DFT-HSE06 run on CsMgP in P4/nmm finished: calculated band gap = 1.97 eV
DFT-HSE06 run on SbCl4F in I-4 finished: calculated band gap = 2.82 eV